Computed values

crystal & space group & case & functional & adsorption energy of O by a learned potential, which relaxed the structure [eV] & adsorption energy of OOH by a learned potential, which relaxed the structure [eV] & adsorption energy of O less that of OOH by a learned potential, which relaxed the structure [eV] \\
\hline
Ni4Tl2As3 & R3m & (0001) surface & learned potential, on a structure that it relaxed and DFT didn't & 0.80 & 4.13 & -3.33 \\